{"compound": "ScInGaN3", "space_group": "C2", "system": "neutral Sc vacancy (site 2 of 2), 48-atom cell", "method": "r²SCAN", "calculated maximum bandgap in the neighbourhood of the Fermi energy [eV]": 2.481, "calculated electronic gap between occupied and empty levels [eV]": 0.000}
{"compound": "Y2ScAlO6", "space_group": "No. 12", "method": "evGW@r2SCAN", "calculated maximum bandgap in the neighbourhood of the Fermi energy [eV]": 6.634, "calculated electronic gap between occupied and empty levels [eV]": 6.634}
{"compound": "delta-strontium metasilicate", "method": "GGA-PBEsol", "calculated maximum bandgap in the neighbourhood of the Fermi energy [eV]": 4.495, "calculated electronic gap between occupied and empty levels [eV]": 4.495}
{"compound": "Ga7As5Sb2", "space_group": "No. 44", "system": "P_Sb, 1/4 substitution", "method": "PBE0-1/3+SOC", "calculated maximum bandgap in the neighbourhood of the Fermi energy [eV]": 1.951, "calculated electronic gap between occupied and empty levels [eV]": 1.951}
{"compound": "LuSi2NbO8", "space_group": "No. 82", "system": "Al_Si (site 2 of 2), 1/8 substitution", "method": "HSE", "remark": "doubtful: a hybrid seldom loses a moment, so this one has probably kept a false state from its start", "calculated maximum bandgap in the neighbourhood of the Fermi energy [eV]": 4.005, "calculated electronic gap between occupied and empty levels [eV]": 0.000, "net spin magnetisation per cell [μ_B]": 0.000, "largest on-site spin moment [μ_B]": 0.000}
{"compound": "6H-silicon carbide", "space_group": "No. 186", "system": "Te_Si (site 1 of 3), 1/24 substitution", "method": "DD-RSH-CAM", "calculated maximum bandgap in the neighbourhood of the Fermi energy [eV]": 1.942, "calculated electronic gap between occupied and empty levels [eV]": 0.000, "largest on-site spin moment [μ_B]": 0.000, "measured": "undoped SiC (α (mainly 6H), P63mc): band gap 2.86 eV (298 K)"}
{"compound": "Zn2Si3O8", "space_group": "No. 12", "system": "Ga_Zn, 1/6 substitution", "method": "HSE", "calculated maximum bandgap in the neighbourhood of the Fermi energy [eV]": 3.433, "calculated electronic gap between occupied and empty levels [eV]": 0.973, "net spin magnetisation per cell [μ_B]": 1, "largest on-site spin moment [μ_B]": 0.159}
{"compound": "Ga5AlAs2Sb4", "space_group": "No. 6", "method": "HSE", "calculated maximum bandgap in the neighbourhood of the Fermi energy [eV]": 0.606, "calculated electronic gap between occupied and empty levels [eV]": 0.606}
{"compound": "ThFeH6", "space_group": "No. 166", "system": "Y_Th, 1/4 substitution", "method": "HSE", "calculated maximum bandgap in the neighbourhood of the Fermi energy [eV]": 1.429, "calculated electronic gap between occupied and empty levels [eV]": 0.000, "net spin magnetisation per cell [μ_B]": 1, "largest on-site spin moment [μ_B]": 0.494}
{"compound": "paratellurite (tellurium dioxide)", "method": "GGA-PBEsol", "calculated maximum bandgap in the neighbourhood of the Fermi energy [eV]": 2.859, "calculated electronic gap between occupied and empty levels [eV]": 2.859, "measured": "optical gap 3.75 eV (α)"}
{"compound": "Li3RhH4", "space_group": "No. 63", "method": "GW (G0W0 from PBEsol)", "calculated maximum bandgap in the neighbourhood of the Fermi energy [eV]": 0.404, "calculated electronic gap between occupied and empty levels [eV]": 0.404}
{"compound": "BeZn3Te4", "space_group": "No. 215", "system": "Se_Te, 1/16 substitution", "method": "HSE", "calculated maximum bandgap in the neighbourhood of the Fermi energy [eV]": 2.610, "calculated electronic gap between occupied and empty levels [eV]": 2.610}
{"compound": "Al3B3N5P", "space_group": "No. 8", "method": "rev-vdW-DF2", "remark": "doubtful: a reported test of magnetic order or of stability may not show what is said of it", "calculated maximum bandgap in the neighbourhood of the Fermi energy [eV]": 1.863, "calculated electronic gap between occupied and empty levels [eV]": 1.863}
{"compound": "O1-NiO2", "space_group": "P-3m1", "method": "PBE0", "calculated maximum bandgap in the neighbourhood of the Fermi energy [eV]": 3.293, "calculated electronic gap between occupied and empty levels [eV]": 3.293}
{"compound": "potassium hexafluorophosphate (KPF6)", "space_group": "No. 148", "system": "O_F, O doping level: 8.33%", "method": "HSE", "calculated maximum bandgap in the neighbourhood of the Fermi energy [eV]": 4.464, "calculated electronic gap between occupied and empty levels [eV]": 3.853, "net spin magnetisation per cell [μ_B]": 1, "largest on-site spin moment [μ_B]": 0.757}
{"compound": "La2GeMoO8", "space_group": "No. 82", "system": "neutral V_La (site 2 of 2), 24-atom simulation cell", "method": "WC", "calculated maximum bandgap in the neighbourhood of the Fermi energy [eV]": 2.603, "calculated electronic gap between occupied and empty levels [eV]": 0.000}